Computed values

compound; symmetry; functional; result
Sc4Al3GaO12; P-1; B3LYP; computed lowest direct bandgap 6.870 eV
Mg3ZnSTe3; R3m; DFT-PBEsol; volume per atom 29 Å^3/atom